We ran PET-OMat-S (machine-learned potential) on rhombohedral barium bismuthate (R-3, no. 148) (+0.8% [0001] uniaxial strain) and found that its energy relative to the unstrained structure is 0.397 meV/atom and its uniaxial tensile stress (negative in compression) is 0.936 GPa.
We ran PBEsol on geikielite (magnesium titanate) (R-3, no. 148) and found that its calculated energy band gap is 3.59 eV. Experimentally, it has a band gap of 3.7 eV (298 K).